DD-PBE0 on HSE06 geometries predicts that a H–S defect pair (H$_\text{i}$–S$_\text{O}$) in monoclinic HfO$_2$ in P2$_1$/c (charge 0, spin 1/2, on the O site with 3 Hf at a mean 2.08 Å, about C1 symmetry, nucleus: O with 3 Hf at 2.05 to 2.13 Å and 1 H at 2.20 Å, 2.2 Å from the atom with the most spin) (remark: this charge is never the stable one) has an isotropic hyperfine interaction with the oxygen-17 nucleus of -22.9 MHz, a ¹⁷O anisotropic hfi parameter (A∥ − a)/2 of -6.89 MHz, an e²qQ/h for ¹⁷O of 1.09 MHz and an atomic spin population (Voronoi partitioning) of 0.040 electrons. HSE06-D3(BJ)//r2SCAN+rVV10 predicts that the reaction O-GeCl3* + H2O → O-GeCl2(OH)* + HCl (co-reactant's ligand exchange; following O-H* + GeCl4 → O-GeCl3* + HCl; the grafted Ge is bonded to one O of the surface) on low-cristobalite SiO$_2$(101) carrying 4.9 single (Q³) SiOH groups per 100 Å² (1.63 nm² cell) (remark: r2SCAN+rVV10 missed its lab check on barriers) has a forward barrier from the adsorbed state of 0.92 eV, a barrier height measured from the separated reactants of 0.19 eV and a reverse activation energy relative to the adsorbed products of 0.56 eV. DFT-HSE06 predicts that substitutional Pb on the Mg site (Pb$_\text{Mg}$) in Al$_2$MgO$_4$ spinel in Fd$\bar{3}$m has a d$_{NN}$(Pb–O) at q = +2 of 2.00 angstrom, an off-center displacement of Pb (charge state +2) of 0.01 angstrom, a d$_{NN}$(Pb–O) at q = +1 of 2.10 angstrom, an off-center displacement of Pb (charge state +1) of 0.00 angstrom, a d$_{NN}$(Pb–O) at q = 0 of 2.18 angstrom and an off-center displacement of Pb (charge state 0) of 0.01 angstrom. rev-vdW-DF2 gives the band of the antisymmetric C-H stretch of CH3 bonded to N (the lower in wavenumber of 2 such; 2 modes per cell) at the reacting site after the step SiMe3(NMe2) → SiMe3* + NMe2* on Ru(0001), with a quarter layer of O in hcp hollows (2×2) (1.0 nm² cell) (remark: such values missed their lab check in r2SCAN+rVV10; the product may have lower forms) an intensity-weighted ⟨ν̃_harm⟩ of 2949 cm-1. DFT-r2SCAN gives Ar migration by the interstitial mechanism in IrO2 in P42/mnm (at the highest saddle for diffusion in three dimensions, Ar next to 3 Ir and 6 O, host Ir displaced off the lattice sites) a vibrational quantum of Ar for the lower of two modes orthogonal to the reaction coordinate (rigid host) of 42 meV and a ħω of Ar (stiffer of two modes perpendicular to the path, fixed host) of 56 meV. DFT-r2SCAN predicts that substitutional Cu on the C site (Cu$_\text{C}$) in zinc-blende SiC (neutral, 3 unpaired electrons) has a Cu–Si distance to the 4 nearest Si neighbors of 2.12 angstrom and a force constant k of the Cu–Si stretch (4 nearest Si atoms) of 12.5 eV/Å². HISS predicts that a vacancy–vacancy defect pair (V$_\text{Zr}$–V$_\text{O}$) in ZrHfO$_4$ in Pc (on the O site with 1 Hf + 2 Zr neighbours at a mean 2.11 Å, net spin 1 μB at charge +1 and 0 μB at charge 0, in a metastable form at charge +1) (remark: such values missed their lab check) has a PL band width W(0 K) for electron capture by the +1 state of 0.59 eV. DFT-r2SCAN gives Al$_3$Zr in I4/mmm (D023 structure, in tension along [100], other stresses relaxed) (remark: past the first instability in r2SCAN) a spacing of the Al-Al neighbours stretched most by the load at 12.5% strain in tension of 3.117 angstrom, a spacing of the Al-Al neighbours stretched most by the load at 15% strain in tension of 3.158 angstrom, a spacing of the Al-Al neighbours stretched most by the load at 17.5% strain in tension of 3.203 angstrom, a spacing of the Al-Al neighbours stretched most by the load at 20% strain in tension of 3.244 angstrom and a spacing of the Al-Al neighbours stretched most by the load at 21.2% strain in tension of 3.266 angstrom. RPBE ΔSCF on r2SCAN+rVV10 geometries gives an I atom (bonded to Ti of the surface) of the adsorbed product of the step SiH2I2 → SiH2I* + I* on bare TiN(100) surface (coverage 0.86 per nm²) (remark: its lab check passed, but had no case like this; the program warned about the relaxation's electronic state; the product may have lower forms) an I 3d5/2 binding energy (referenced to the Fermi level, calibrated to one measured line) of 619.03 eV. r2SCAN on r2SCAN+rVV10 geometries gives a Cl atom (in Cl3W; bonded to W; one of 3 alike) of the adsorbed product of the step WCl4* → WCl3* + Cl* (earlier: WCl5 dissociates at its bond to Cl) on pristine copper (111) substrate (coverage 1.14 per nm²) (remark: the product may have lower forms) a Bader charge on Cl in the ground state of -0.50 e, a Bader charge on core-ionised Cl, counting the hole's positive charge of 0.00 e, a change in adsorbate Bader electron population from the ground state to the core-hole state (overestimates electron transfer) of 0.80 and an initial-state ΔBE(Cl 2p3/2) range across like atoms (max − min) of 0.27 eV. transition-state theory with Eckart tunneling on PW6B95-D3(BJ)//ωB97X-D3(BJ) predicts that the gas-phase protolysis ReF6 + HI → ReF5I + HF (remark: the same calculation in ωB97M-V missed its lab check on rates; strong spin-orbit coupling is left out) has a log₁₀[k$_∞$(100 °C)/(cm³ molec⁻¹ s⁻¹)] of -28.1, a log₁₀[k$_∞$(200 °C)/(cm³ molec⁻¹ s⁻¹)] of -25.0, a log₁₀[k$_∞$(300 °C)/(cm³ molec⁻¹ s⁻¹)] of -22.9 and a log₁₀[k$_∞$(400 °C)/(cm³ molec⁻¹ s⁻¹)] of -21.4. rev-vdW-DF2 gives the band of the Si-O stretch of O bonded to Ga and Si (mixed with the scissor of SiH2 bonded to two O; one mode per cell) at the reacting site after the step O-SiH3* + H2O → O-SiH2(OH)* + H2 (earlier: SiH3(NiPr2) binds at O-H and loses NiPr2 as HNiPr2) on amorphous InGaZnO$_4$ surface with 6.9 OH groups per nm² (1.2 nm² cell) (remark: not checked against measurements; one small patch, and a learned potential made the glass; the product may have lower forms) an out-of-plane IR intensity per cell of 3.5 km/mol. r2SCAN+rVV10 predicts that monoclinic (P21/c) HfO2 with Y on 3.12% of the cation sites and H on 1.56% of the anion sites (stress-free, one quasi-random Hf31YO63H cell) has a monoclinic angle β of 99.3 deg and an average volume per cation of 34.41 Å³. DFT-PBEsol predicts that Al at an interstitial site (Al$_\text{i}$) in beta-Ga$_2$O$_3$ in C2/m (charge +3) has an Al–O distance (5th to 6th nearest O atoms) of 2.15 angstrom, a radial spring constant between aluminum and the 5th to 6th closest oxygen atoms of -1.6 eV/Å², a shortest Al–Ga interatomic distance of 2.51 angstrom and a spring constant for stretching between aluminum and the closest gallium atom of 7.6 eV/Å². DD-PBE0 on HSE06 geometries predicts that a F–Be defect pair (F$_\text{i}$–Be$_\text{Ga}$) in GaN (charge -1, spin 1/2, about Cs symmetry, nucleus: Ga with 4 N at 1.87 to 1.96 Å, 1.87 Å from the atom with the most spin) (remark: the isotropic part lacks core polarization) has an A$_{iso}$(⁶⁹Ga) of -96.4 MHz and a ⁶⁹Ga anisotropic hyperfine parameter b (A∥ = a + 2b) of 1.40 MHz. DFT-HSE06 gives Cu on Ga's site in zinc-blende GaSb in F-43m (net spin 1 μB at charge -1 and 0 μB at charge -2) (remark: depends on the cell's size; from an extrapolated curve; such barriers missed their lab check, and real ones can be far lower) a classical barrier for hole capture at charge state -2 (configuration-coordinate diagram) of 0.39 eV. HSE06 on r2SCAN+rVV10 geometries gives wurtzite Al$_{0.67}$Sc$_{0.33}$N with 2.08% Ca and 2.08% Ti on the cation sublattice (stress-free, one quasi-random Al30Sc16TiCaN48 cell) (remark: this method missed its lab check) a computed band-gap energy (counting any defect levels) of 4.28 eV. PBE0-D3(BJ)//ωB97X-D3(BJ) predicts that the gas-phase dissociative electron attachment e⁻ + SeMe(NHtBu) → Se(NHtBu) + CH3⁻ (remark: not checked against measurements) has a thermochemical threshold at 0 K of 2.29 eV. LAK on r2SCAN geometries gives an O atom (neighbours Ga at 1.82 Å (which has 3 O), Zn at 1.92 Å (4 O), Zn at 1.96 Å (4 O); 3.38 Å from the defect) at an O vacancy holding one H (charge 0; as H on metal; the missing O was bonded to 1 Ga and 2 Zn; nearest metals Zn at 1.7 Å, Ga at 1.9 Å, Zn at 2.3 Å, Zn at 3.2 Å and Zn at 3.4 Å) in amorphous Ga-Zn oxide (Ga:Zn = 1:2) (remark: not checked against measurements; a learned potential made the glass; it may ionize in a larger cell; this form is never the stable one in HSE06) a ¹⁷O isotropic hfcc of -56.3 MHz, a ¹⁷O hyperfine tensor eigenvalue closest to zero of -43.9 MHz, an intermediate-magnitude principal component of the oxygen-17 hyperfine interaction of -44.2 MHz and a largest-magnitude principal value of the ¹⁷O hyperfine tensor of -80.8 MHz. rev-vdW-DF2//r2SCAN+rVV10 gives the etch step (*N)SiF3 + HF(g) + HF(g) → *NH + HF(g) + SiF4(g) (HF breaking the last Si-N back bond, with a second HF as the proton's relay; once the site has reacted with 2 HF) on a-Si$_3$N$_4$ with 4.3 NH$_2$/nm² and 4.3 NH/nm² (at the Si that starts bonded to F at 1.57, F at 1.58, F at 1.59 and N at 1.68 Å, whose 1.68 Å bond breaks, 1.16 nm² cell) (remark: not checked against measurements; its edge-sharing tetrahedra may be unusually reactive; one patch of a glass that a learned potential made; one site of one small amorphous model; the by-product is still bonded; the reference surface relaxed to a lower form; the surface is metastable, as it has a lower form) a ΔE$_{rxn}$ from isolated reactants to adsorbed products (before desorption) of -1.17 eV. r2SCAN+rVV10//rev-vdW-DF2 gives the reaction N2O* → N2* + O* on Ir(111) precovered with 7.8 Cl per nm² (1.03 nm² cell) (remark: not checked against measurements; the layer rearranges into a higher form than its reference, and a lower one may exist; the search may have missed a lower arrangement of the layer) a reaction energy for separately adsorbed reactants and products of -1.75 eV. HSE06 on r2SCAN geometries predicts that an In atom (with a share of the trapped electrons; neighbours O at 2.17, 2.18, 2.23, 2.25 and 2.27 Å; nearest metal Ga at 2.70 Å; 4.92 Å from the defect) at an O vacancy holding one H (charge -1; as H on metal; the missing O was bonded to 1 In and 2 Ga; nearest metals Ga at 1.8 Å, In at 2.4 Å, Ga at 2.8 Å, In at 3.4 Å and Ga at 3.5 Å) in amorphous In-Ga-Zn oxide (In:Ga:Zn = 3:2:1) (remark: such values missed their lab check, which had only other elements; a learned potential made the glass; it may ionize in a larger cell; metals trap two of the electrons, and in HSE06 such forms are almost never as stable as charge +1) has a ¹¹⁵In nuclear quadrupole coupling constant (C_Q) of 145 MHz and an asymmetry parameter η of the electric field gradient tensor of 0.85. transition-state theory on RPBE with r2SCAN+rVV10's prefactor gives an isolated Zr adatom on Os(0001) (remark: the same calculation in r2SCAN+rVV10 missed its lab check on barriers) a surface-diffusion hop rate per path, lowest-barrier direction, 25 °C of 570000 s⁻¹, a surface-diffusion hop rate per path, lowest-barrier direction, 100 °C of 1.2e+07 s⁻¹, a surface-diffusion hop rate per path, lowest-barrier direction, 250 °C of 4.1e+08 s⁻¹ and a surface-diffusion hop rate per path, lowest-barrier direction, 400 °C of 2.9e+09 s⁻¹. DFT-HSE06 predicts that C substituting for O, with H added, near the a-Al$_2$O$_3$/a-InGaZnO$_4$ interface (1.2 Å into the amorphous InGaZnO4 from interface 1) (remark: one site in one model) has a total spin magnetization in charge state +3 of 0.00 Bohr magnetons.